DFT results

[r2SCAN+rVV10] GeRhRuTe3 in P2_1, No. 4: total magnetic moment per atom = 0.00 Bohr magnetons per atom
[DFT-r2SCAN] V3W13SnAs in P4mm (remark: the magnetic order is undecided): total magnetic moment per atom = 0.00 Bohr magnetons per atom
[DFT-r2SCAN] Hf2SbAs in P-6m2: total magnetic moment per atom = 0.00 Bohr magnetons per atom
[DFT-r2SCAN] CaPdTl2 in Cmcm, No. 63: total magnetic moment per atom = 0.00 Bohr magnetons per atom